polar orthorhombic (Pca21) ZrO2 with Al on 6.25% of the cation sites and Ta on 6.25% of the cation sites, stress-free, one quasi-random Zr28Al2Ta2O64 cell, lowest unconstrained path found for polarization reversal in 32 formula units / r2SCAN+rVV10 (remark: not checked against measurements; the saddle is unconfirmed) / energy barrier for polarization reversal: 10.7 meV per formula unit
diamond cubic Si [Fd-3m], B on Si's site next to Zn on Si's site, net spin 0 μB at charge -1 and 1 μB at charge -2 / DD-r2SCAN (remark: the pair isn't bound at some charges; such values missed their lab check) / 0 K emission peak width (FWHM) for capture of a VBM hole by the -2 charge state: 0.11 eV
amorphous InGaZnO4 cooled from the melt at 270 K/ps, O atom (bonded to 1 In and 3 Zn; 3.08 Å from the defect) at an O vacancy holding one H (charge +1; as H on metal; the missing O was bonded to 1 In and 2 Ga; nearest metals Ga at 1.8 Å, Ga at 2.0 Å, In at 2.5 Å, In at 3.2 Å and Zn at 3.2 Å) / HSE06 on r2SCAN geometries (remark: such values missed their lab check; a learned potential made the glass; includes a lasting rearrangement of the glass) / ¹⁷O quadrupole coupling C_Q (eQV_zz/h): 4.29 MHz
hydroxylated monoclinic HfO2(-111), with 2.3 terminal OH and 2.3 bridging OH per nm², surface Hf atom (bonded to 6 O and H; 1.9 Å below the adsorbate-free surface's top heavy atom) beside intact adsorbed B2H6, coverage 0.76 per nm² / r2SCAN ΔSCF on r2SCAN+rVV10 geometries (remark: its lab check passed, but had no case like this; at best metastable, as a reacted form is lower; less sure for a transition metal in a compound) / binding energy offset of the hafnium 4f7/2 photoemission peak from the substrate's own peak: 0.18 eV / initial-state contribution to the substrate-referenced hafnium 4f7/2 binding-energy shift: 0.13 eV / final-state component of the Hf 4f7/2 CLS (referenced to the substrate line): 0.05 eV
clean tungsten (110) surface, Mo(C6H6)2 adsorbed on a full inhibitor layer of (dimethylamino)trimethylsilane (bound by SiMe3(NMe2) → SiC5H14N* + ½ H2; 2.0 per nm²), less one molecule per cell,, 1.48 nm² of surface per supercell / r2SCAN+rVV10 (remark: not checked against measurements; a structure isn't fully relaxed) / molecular E_ads, negative for exothermic adsorption: -3.51 eV
reaction of H2O with SiH3Br in water to give HBr and SiH3(OH), purely implicit solvation in pure water, undissociated molecules at 1 M / ωB97M-V/SMD//B3LYP-D4 (remark: checked against only a few measurements) / ΔG at 25 °C: 4.6 kJ/mol / electronic reaction energy ΔE: 18.6 kJ/mol
clean molybdenum (110) surface, reaction C4H11OSi* + H2 → SiMe3(OMe) + H* at a full inhibitor layer of methoxytrimethylsilane (bound by SiMe3(OMe) → SiC4H11O* + ½ H2; 2.6 per nm²), 1.54 nm² of surface per supercell / r2SCAN+rVV10 (remark: this method missed its lab check on layers' densities and losses; a barrierless path may exist; a higher saddle may lie on the way; a lower path may exist; the adsorbed molecule has a nearly broken bond; the saddle covers only part of the step) / activation barrier relative to the adsorbed state: 0.57 eV
wurtzite AlN [P63mc], B on Al's site next to a vacancy of N, charge +3, atom: B with 3 N at 1.52 to 1.53 Å, part of the defect / r2SCAN ΔSCF (remark: such values missed their lab check, which had only other elements) / B 1s binding energy minus that of boron substituting for aluminum in charge state 0: 1.39 eV / initial-state contribution to the B 1s core-level shift relative to substitutional B on the Al site in charge state 0: 1.17 eV / final-state contribution to the B 1s core-level shift relative to B on the Al site in charge state 0: 0.22 eV
single-silanol-terminated (101) surface of α-cristobalite SiO2 with a hydroxyl density of 4.9 nm⁻², etch step (*O)SiF3 + HBr(g) → *OH + SiBrF3(g) (HBr breaking the last Si-O back bond; once the site has reacted with 2 HF), simulation box with 1.63 nm² in-plane area / transition-state theory on r2SCAN+rVV10 (remark: this method missed its lab check on barriers; a higher saddle may lie on the way; the saddle covers only a later part of the step) / log10 of the reaction rate per free site in s⁻¹ from the gas phase at 1 Torr and 25 °C: -15.0 / log10 of the reaction rate per free site in s⁻¹ from the gas phase at 1 Torr and 250 °C: -7.8 / log10 of the reaction rate per free site in s⁻¹ from the gas phase at 1 Torr and 600 °C: -3.9 / log₁₀ k at 25 °C (barrier crossing from the start of the path, k in s⁻¹): -10.1 / log₁₀ k at 250 °C (barrier crossing from the start of the path, k in s⁻¹): -0.2 / log₁₀ k at 600 °C (barrier crossing from the start of the path, k in s⁻¹): 5.2
amorphous Al2O3 with 7.2 OH groups/nm², Cl atom (bonded to Al; accepting 2 H bonds from O) of intact adsorbed AlMe2Cl, coverage = 0.90/nm2 / HSE06 ΔSCF on r2SCAN+rVV10 geometries (remark: its lab check passed, but had no case like this; one small patch, and a learned potential made the glass; the surface is metastable, as it has a lower form; a bond of the surface opens) / Cl 2p3/2 BE (vs. E_vac of the adsorbate-free surface, one-point calibration to experiment): 203.93 eV
zinc-blende GeSi [F-43m], Y on Ge's site / DD-RSH-CAM (remark: not converged with the cell's size; a charge may not be stable; this method missed its lab check on levels) / zero-phonon energy for electron capture at a centre of charge 0: 0.79 eV / relaxation energy for electron capture in charge state 0: 0.25 eV / ⟨ħω⟩ (e⁻ capture, initial q = 0): 21 meV / S (Huang–Rhys, lower bound) for e⁻ capture at q = 0: 11.6 / classical electron capture barrier for charge state 0: 0.30 eV / PL band maximum ħω_max for radiative capture of a CBM electron in charge state 0: 0.54 eV
rutile TiO2 with 2 Ga_Ti and 1 V_O per 8-f.u. cell, (101) epilayer commensurately strained on IrO2, most stable atomic arrangement identified, sp. gr. P1, crystallographic axes of ideal rutile / PBEsol (remark: the same calculation in r2SCAN+rVV10 missed its lab check; for one orientation of the dopants; r2SCAN+rVV10 missed a lab check of how strain shifts anatase's soft mode; undoped rutile TiO2 comes out much too soft) / soft-mode frequency along the a axis: 65 cm-1 / frequency of the soft mode polarized along b: 65 cm-1 / wavenumber of the soft transverse optical phonon polarised along c: 134 cm-1 / relative weight of the soft mode in the phonon part of the permittivity (E ∥ a): 0.28 / soft-mode dielectric strength normalised to the sum over all polar phonons (E ∥ b): 0.19 / fraction of the c-axis ionic permittivity due to the soft mode: 0.22
CsCl-type NiAl(110) / S (6.9 atoms/nm²) / CsCl-type NiAl(110) stack, layers listed bottom to top, close-packed directions aligned / r2SCAN + Landauer transport (remark: this method missed its lab check on sharp joins of pure metals; an idealized interface) / RA: 1.20 fΩ m² / mean electron reflection probability: 55.2 % / Landauer–Büttiker conductance per unit area: 0.4604 ×10¹⁵ S/m²
the gas-phase dissociative electron attachment e⁻ + TiMeF3 → TiF3 + CH3⁻ / ωB97M-V//ωB97X-D3(BJ) (remark: not checked against measurements) / thermochemical threshold E_th(0 K): 2.33 eV
gaseous SnOCl2, name: dichlorooxotin / binary-encounter-Bethe (BEB) theory on Hartree-Fock orbitals with an ωB97M-V threshold (remark: not checked against measurements) / total electron-impact ionization cross section at 100 eV: 10.3 Å² / total electron-impact ionization cross section at 200 eV: 8.12 Å² / total electron-impact ionization cross section at 500 eV: 4.73 Å² / total electron-impact ionization cross section at 1000 eV: 2.86 Å²
otherwise Cl-terminated Ge(001)-(2×1), reaction SiH2Cl2(g) → SiH2Cl* + Cl* (dissociative adsorption) at the two atoms of one dimer (bare Ge and bare Ge), slab model with a 2.56 nm² lateral cell / r2SCAN+rVV10 (remark: this method missed its lab check on barriers) / E_a from the adsorbed state: 0.61 eV / apparent activation energy (TS relative to the separated reactants): -0.11 eV / reverse activation barrier E_a(rev): 1.32 eV / E_a,overall (largest energy increase from any state to a later one): 0.61 eV
amorphous ternary oxide containing indium and gallium in a mole ratio of 3 to 1, Ga atom (bonded to 4 O at 1.82 to 1.84 Å), defect-free, melt-quenched sample 3 / r2SCAN with semicore states (remark: such values missed their lab check; a learned potential made the glass) / NQCC C_Q for Ga-71: 15.4 MHz
α-GaN, pair made of a Sn-on-Ga substitution and an O-on-N substitution (Sn_Ga–O_N), net charge 0 e / r2SCAN / average Bader charge of 2 N atoms 3.5 Å from the defect center: -1.61 e / average Bader charge of 2 N atoms 3.7 Å from the defect center: -1.60 e / average Bader charge of 2 Ga atoms 4.1 Å from the defect center: 1.62 e / Ga Bader charge (one atom, 4.2 Å from the defect center): 1.62 e
4H-SiC [P6_3mc], pair made of O in an interstitial position and an Al-on-Si substitution (O_i–Al_Si), 4H polytype, charge 0, spin 1/2, on the quasi-cubic site of Si, about Cs symmetry, nucleus: C with 3 Si at 1.86 to 1.88 Å and 1 Al at 1.97 Å, 3.07 Å from the atom with the most spin / HSE06 / A_iso(¹³C): 30.9 MHz / axial component b of the carbon-13 hyperfine tensor (A∥ = a + 2b): 5.26 MHz / site spin magnetisation (Voronoi-cell integration): 0.052 electrons / PAW-sphere s spin population of the atom: 0.005 electrons / integrated p spin density inside the atomic PAW sphere: 0.028 electrons
am-Ga2O3, O atom (bonded to 3 Ga; 2.43 Å from the defect) at an O vacancy (charge +2; the missing O was bonded to 4 Ga; nearest metals Ga at 1.9 Å, Ga at 2.1 Å, Ga at 2.4 Å, Ga at 2.6 Å and Ga at 3.1 Å) / r2SCAN (remark: such values missed their lab check; a learned potential made the glass) / ¹⁷O quadrupole coupling C_Q (eQV_zz/h): 6.32 MHz / quadrupolar asymmetry parameter η_Q: 0.60
beta-Si3N4 [P63/m], interstitial C, net spin 2 μB at charge 0 and 1 μB at charge -1 / r2SCAN (remark: this method missed its lab check) / (−/0) CTL above the VBM: 1.83 eV / (−/0) CTL below the CBM: 3.16 eV
an isolated pair of neutral K and As atoms, lowest electronic state found, relative to the separate atoms / scalar-relativistic LDA (remark: not checked against measurements) / interaction energy ΔE_int at 1.8 Å: 3.588 eV / interaction energy ΔE_int at 2 Å: 1.364 eV / interaction energy ΔE_int at 2.2 Å: 0.209 eV / interaction energy ΔE_int at 2.4 Å: -0.716 eV / interaction energy ΔE_int at 2.6 Å: -1.213 eV
gaseous RuI4⁺, doublet, cation of: ruthenium tetraiodide / ωB97M-V//ωB97X-D3(BJ) / ΔE_elec (quartet − doublet): 0.32 eV
amorphous In-Ga oxide (In:Ga = 1:2), O atom (bonded to 1 In and 2 Ga; to 3 Ga without the defect; 3.78 Å from the defect) at an O vacancy (charge 0; the missing O was bonded to 4 Ga; nearest metals Ga at 1.8 Å, Ga at 2.1 Å, Ga at 2.3 Å, Ga at 2.3 Å and Ga at 3.2 Å) / HSE06 on r2SCAN geometries (remark: such values missed their lab check; a learned potential made the glass) / ¹⁷O quadrupole coupling C_Q (eQV_zz/h): 6.22 MHz
free-standing (111) slab of polar orthorhombic (Pca21) ZrO2 with 5 cation layers, polarization along c, HF adsorbed on both sides, 4 per side per 46 Å² surface cell / one-shot HSE06 on r2SCAN+rVV10 orbitals and geometries (remark: not checked against measurements) / relative energy of the parent bulk polymorph, referenced to bulk monoclinic P21/c: 62.4 meV per cation
HF/C49-TiSi2(021) (Si-terminated, a < c < b) / rev-vdW-DF2 / length of the F–H bond in the adsorbed state: 0.96 Å
a single W adatom at an A step (with a square microfacet) of Ru(0001) / PBEsol (remark: the same calculation in r2SCAN+rVV10 missed its lab check on barriers; the adatom is metastable, as it's lower once it enters or rearranges the surface) / upper-terrace diffusion barrier (hopping): 0.619 eV / E_a for hopping along the step foot: 1.245 eV / activation energy for hopping down over the step edge, starting at the upper edge: 1.401 eV / E_ES (hopping), descent saddle relative to terrace saddle: 1.034 eV / downhill exchange barrier at the step, from the upper edge: 0.394 eV / ES barrier for descent by exchange, E_saddle(step) − E_saddle(terrace): 0.026 eV
CaZn2Al2 [I4/mmm], r2SCAN structure / PBEsol / product of bulk resistivity and electron mean free path for current along a, with constant mean free path: 11.2 ×10⁻¹⁶ Ω m² / ρ₀λ product along c (constant mean free path approximation): 12.3 ×10⁻¹⁶ Ω m² / ρλ (constant λ, from direction-averaged σ): 11.6 ×10⁻¹⁶ Ω m²
gaseous BMe2(Me-amd), Me-amd: N,N'-dimethylacetamidinato / PBE0-D3(BJ) / magnitude of the dipole moment: 3.77 D / energy of the highest occupied molecular orbital: -6.20 eV / theoretical HOMO-LUMO separation: 5.84 eV / ZPE correction to the electronic energy: 551.5 kJ/mol / standard-state entropy at 298 K: 455 J/(mol K) / harmonic IR peak position of the most intense band: 1635 cm-1
subsurface interstitial N under the stepped Ir(211) surface, 1.4 N atoms/nm², most stable site up to 2.15 Å deep / rev-vdW-DF2 / maximal displacement magnitude among host atoms: 0.84 Å / lattice distortion energy of the host: 1.77 eV
the 180° domain wall on (100) in tetragonal BaTiO3, at -1% biaxial strain across the polar axis / r2SCAN (remark: not checked against measurements) / domain wall formation energy (DWE): 18.6 mJ/m² / domain-wall motion barrier per unit wall area: 98.2 mJ/m² / change in polarization across the domain wall: 91.2 μC/cm²
free-standing (001) slab of polar orthorhombic (Pca21) HfO2 with 6 cation layers, polar axis c, 1×2 cell, with 2 × (OH⁻ added on the positive face and H⁺ added on the negative face), doped with 1 Al for Hf and 1 interstitial H per 52 Å² cell, dopants in the outermost cation layer at the polarization's negative face / LDA on r2SCAN+rVV10 geometries (remark: not checked against measurements; sensitive to the arrangement of H) / doping-induced change in the vacuum level difference (positive polar surface minus negative polar surface): -1.13 eV